Task: estimate the WC result for Cu2GeTe3 (space group Cc).
Answer: density of states within about 0.4 eV of the Fermi level 0.253 states/eV per atom

Task: estimate the SevenNet-l3i5 (machine-learned potential) result for the (10-10) facet of Mg<sub>3</sub>Y<sub>3</sub>AgZn<sub>2</sub> intermetallic (space group P-62m) (t<sub>film</sub> = 19.4 Å).
Answer: surface energy 0.75 J/m2

Task: estimate the PET-MAD-S 1.6 (machine-learned potential) result for the (11-20) surface of Ti4AlC2S (space group P-6m2) (6.2 Å film).
Answer: surface energy 2.46 J/m2

Q: What does r2SCAN give for the (010) surface of CrIr5 (space group Cmmm) (11.4 Å film) (remark: doubtful: it includes the strain energy of another functional's geometry)?
A: The surface energy is 2.94 J/m2.

Q: What does optB88-vdW give for an iron-on-silicon substitution (FeSi) in Cr<sub>3</sub>Si (chromium silicide) (space group Pm-3n) (doped with 12.5% iron)?
A: The density of states within about 0.4 eV of the Fermi level is 0.784 states/eV per atom, the spin polarisation near the Fermi level is -3.12 %, the net spin moment of the cell is 2.084 μB and the largest spin moment on one atom is 1.514 μB.

Task: estimate the r2SCAN+rVV10 result for a neutral sulfur monovacancy (VS) (site 4 of 6) in a sheet of TiSnS<sub>3</sub>Se (relative to the pure elements, supercell of 36 atoms) (remark: doubtful: it includes the strain energy of another functional's geometry).
Answer: formation energy 1.83 eV

Q: What does r2SCAN+SOC give for the (100) facet of LaNb<sub>2</sub>Al<sub>4</sub> intermetallic (space group I4/mmm) (t<sub>film</sub> = 14.0 Å)?
A: The work function is 4.27 eV.

Task: estimate the LC-ωPBE result for rhombohedral perovskite BiAlO<sub>3</sub>.
Answer: calculated widest gap near the Fermi level 8.735 eV and calculated gap between filled and empty levels 8.735 eV

Q: What does MACE-MPA-0 (machine-learned potential) give for a neutral C vacancy (site 2 of 2) in Nb2CN (space group P-6m2) (48-atom cell, from the pure elements)?
A: The formation energy is 0.90 eV.

Q: What does HSE06 give for a (11-20)-oriented ordered AlAs<sub>0.6</sub>Sb<sub>0.4</sub> surface (space group R3m) (t<sub>film</sub> = 6.2 Å)?
A: The electron affinity is 4.83 eV.

Task: estimate the PBEsol result for MoSn2 (space group I4/mcm).
Answer: density of states within about 0.4 eV of the Fermi level 0.494 states/eV per atom

Q: What does PBEsol give for a gallium-on-cobalt substitution (GaCo) in melilite-type Sr<sub>2</sub>CoGe<sub>2</sub>O<sub>7</sub> (1 in every 4 substituted)?
A: The substitution energy is -1.72 eV.

Q: What does PBEsol give for AgGaS2 (space group I4/mcm)?
A: The reflectance at 589 nm is 30.48 %, the refractive index at 193 nm is 2.178 and the extinction coefficient at 193 nm is 2.087.
Experiment gives AgGaS2 (chalcopyrite, I-42d) a refractive index of 2.4 (mid-infrared).

Task: estimate the r2SCANh result for Zn<sub>6</sub>SSe<sub>2</sub>Te<sub>3</sub> (space group Cm).
Answer: calculated widest gap near the Fermi level 1.463 eV and calculated gap between filled and empty levels 1.463 eV

Task: estimate the HISS result for a (010)-oriented ordered Cd<sub>0.25</sub>Zn<sub>0.75</sub>Se<sub>0.5</sub>Te<sub>0.5</sub> surface (space group Cm) (t<sub>film</sub> = 4.2 Å).
Answer: calculated smallest direct gap 3.736 eV

Q: What does r2SCAN give for the (11-20) facet of Pt<sub>2</sub>Cu<sub>3</sub>Al<sub>2</sub> intermetallic (space group R3m) (t<sub>film</sub> = 4.1 Å)?
A: The work function is 4.72 eV.

Q: What does HISS give for the (100) facet of SrAu<sub>3</sub>Si<sub>2</sub> (strontium gold silicide) (space group C2/m) (t<sub>film</sub> = 14.6 Å)?
A: The work function is 3.80 eV.

Task: estimate the r2SCAN result for a phosphorus-on-sulfur substitution (PS) in Sc<sub>3</sub>Te<sub>2</sub>S<sub>2</sub> (space group P-1) (1 in every 10 substituted).
Answer: substitution energy 1.11 eV

Q: What does r2SCAN give for ordered MgZn<sub>0.75</sub>Cd<sub>0.25</sub>LaIn (space group P-43m)?
A: The calculated band gap is 0.00 eV.

Q: What does HSE06 give for ordered In<sub>0.2</sub>Ga<sub>0.8</sub>Sb (space group Imm2)?
A: The calculated band gap is 0.55 eV.

Task: estimate the r2SCAN+D3(BJ) result for a (001)-oriented B1 NaH surface (t<sub>film</sub> = 7.2 Å) (remark: doubtful: it includes the strain energy of another functional's geometry).
Answer: surface energy 0.36 J/m2

Q: What does LDA give for the (100) surface of Sc2Si3 (space group Fdd2) (6.7 Å film)?
A: The density of states within about 0.2 eV of the Fermi level is 0.510 states/eV per atom.

Q: What does PBEsol give for Ge2N2O (space group Cmc21)?
A: The calculated widest gap near the Fermi level is 2.758 eV and the calculated gap between filled and empty levels is 2.758 eV.

Task: estimate the PBEsol result for a neutral Ag-on-Pd antisite in Pd3Ag2S (space group P4132) (24-atom cell, from the pure elements).
Answer: formation energy 0.87 eV